First-principles data

ZrSe2 (zirconium diselenide) in I4/m
functional: r²SCAN+rVV10
nearest neighbours (Zr–Se): 2.64 Å

Sc3Pt2Si3 in Cmcm
functional: DFT (r2SCAN)
nearest neighbours (Si–Si): 2.41 Å
nearest neighbours (Pt–Si): 2.42 Å
nearest neighbours (Sc–Pt): 2.83 Å
nearest neighbours (Sc–Si): 2.84 Å

NaSb(PO4)2 in C2/m
functional: DFT (r2SCAN)
nearest neighbours (P–O): 1.47 Å
nearest neighbours (Sb–O): 1.95 Å
nearest neighbours (Na–O): 2.32 Å

Ba3IrIn2 in C2/c
functional: DFT (r2SCAN)
nearest neighbours (Ir–In): 2.67 Å
nearest neighbours (Ba–Ir): 3.00 Å

Li2SrNpF8 in C2
functional: DFT (r2SCAN)
nearest neighbours (Li–F): 1.89 Å
nearest neighbours (Np–F): 2.24 Å
nearest neighbours (Sr–F): 2.44 Å

Mg3Pt3Al in Cmmm
functional: DFT (r2SCAN)
nearest neighbours (Pt–Al): 2.55 Å
nearest neighbours (Mg–Pt): 2.67 Å

Na3MnPu2Se6 in C2/m
functional: r²SCAN+rVV10
nearest neighbours (Mn–Se): 2.75 Å
nearest neighbours (Pu–Se): 2.86 Å
nearest neighbours (Na–Se): 2.97 Å

InSnSe in I4/mmm
functional: r²SCAN+rVV10
nearest neighbours (In–Se): 2.77 Å
nearest neighbours (In–Sn): 2.93 Å
nearest neighbours (Sn–Sn): 2.99 Å

UNBr (uranium nitride bromide) in R-3m
functional: r²SCAN+rVV10
nearest neighbours (U–N): 2.27 Å
nearest neighbours (U–Br): 3.03 Å

NiRhIr in Imm2
functional: DFT (r2SCAN)
nearest neighbours (Rh–Ir): 2.58 Å
nearest neighbours (Ni–Rh): 2.60 Å

Zr2VAl in P4/mmm
functional: DFT (r2SCAN)
nearest neighbours (Zr–V): 2.90 Å
nearest neighbours (Zr–Al): 2.95 Å

RbFeCoAs2 in I-4m2
functional: DFT (r2SCAN)
nearest neighbours (Co–As): 2.37 Å
nearest neighbours (Fe–As): 2.37 Å
nearest neighbours (Rb–As): 3.57 Å

NaCd2CrF8 in Cmmm
functional: r²SCAN+U
nearest neighbours (Cr–F): 1.91 Å
nearest neighbours (Na–F): 2.14 Å
nearest neighbours (Cd–F): 2.18 Å

Li2S in Pnma
functional: DFT (r2SCAN)
nearest neighbours (Li–S): 2.40 Å

La2MnSnSe5 in Cmc21
functional: r²SCAN+rVV10
nearest neighbours (Mn–Se): 2.47 Å
nearest neighbours (Sn–Se): 2.73 Å
nearest neighbours (La–Se): 3.07 Å

ZrNi6Al in P4/mmm
functional: DFT (r2SCAN)
nearest neighbours (Ni–Al): 2.47 Å
nearest neighbours (Ni–Ni): 2.47 Å
nearest neighbours (Zr–Ni): 2.59 Å

Ta2Te4O13 in P-1
functional: DFT (r2SCAN)
nearest neighbours (Te–O): 1.86 Å
nearest neighbours (Ta–O): 1.91 Å

CrPS3 in Pnma
functional: r²SCAN+rVV10
nearest neighbours (P–S): 2.13 Å
nearest neighbours (Cr–S): 2.33 Å

HfVSi in I4/mmm
functional: DFT (r2SCAN)
nearest neighbours (V–Si): 2.57 Å
nearest neighbours (Hf–Si): 2.69 Å

YMg3Co in P21/m
functional: DFT (r2SCAN)
nearest neighbours (Mg–Co): 2.71 Å
nearest neighbours (Y–Co): 2.73 Å

Y6Bi3TeSe2 in C2/m
functional: r²SCAN+rVV10
nearest neighbours (Y–Se): 2.95 Å
nearest neighbours (Y–Bi): 3.04 Å
nearest neighbours (Y–Te): 3.06 Å

CeSCl in P21/c
functional: r²SCAN+rVV10
nearest neighbours (Ce–S): 2.81 Å
nearest neighbours (Ce–Cl): 2.92 Å

KCu3P3O8F6 in C2/c
functional: r²SCAN+U
nearest neighbours (P–O): 1.48 Å
nearest neighbours (P–F): 1.56 Å
nearest neighbours (Cu–F): 1.87 Å
nearest neighbours (Cu–O): 1.93 Å
nearest neighbours (K–O): 2.69 Å

YMnW2O8 in P1
functional: r²SCAN+U
nearest neighbours (W–O): 1.75 Å
nearest neighbours (Mn–O): 2.04 Å
nearest neighbours (Y–O): 2.24 Å

TlAg2YBr6 in R3
functional: r²SCAN+rVV10
nearest neighbours (Y–Br): 2.80 Å
nearest neighbours (Ag–Br): 2.83 Å
nearest neighbours (Tl–Br): 3.18 Å

LaCoGa in Pnma
functional: DFT (r2SCAN)
nearest neighbours (Co–Ga): 2.49 Å
nearest neighbours (La–Co): 2.95 Å

Ti2AuZn2 in P4/mbm
functional: DFT (r2SCAN)
nearest neighbours (Zn–Zn): 2.44 Å
nearest neighbours (Au–Zn): 2.59 Å
nearest neighbours (Ti–Zn): 2.61 Å

K2Li3FeO4 in P21/c
functional: r²SCAN+U
nearest neighbours (Fe–O): 1.88 Å
nearest neighbours (Li–O): 1.90 Å
nearest neighbours (K–Li): 2.70 Å
nearest neighbours (K–O): 2.70 Å

KCd4AsP2 in R-3m
functional: r²SCAN+rVV10
nearest neighbours (Cd–P): 2.57 Å
nearest neighbours (Cd–As): 2.79 Å
nearest neighbours (K–P): 3.34 Å

Mg2Ga5 in C2/m
functional: DFT (r2SCAN)
nearest neighbours (Ga–Ga): 2.84 Å
nearest neighbours (Mg–Ga): 2.88 Å

C7H10CuN2O6 in P-1
functional: r²SCAN+rVV10
nearest neighbours (H–O): 0.99 Å
nearest neighbours (N–H): 1.02 Å
nearest neighbours (H–C): 1.09 Å
nearest neighbours (C–O): 1.23 Å
nearest neighbours (N–Cu): 1.99 Å

Li3V2F8 in P21/c
functional: r²SCAN+U
nearest neighbours (Li–F): 1.86 Å
nearest neighbours (V–F): 1.95 Å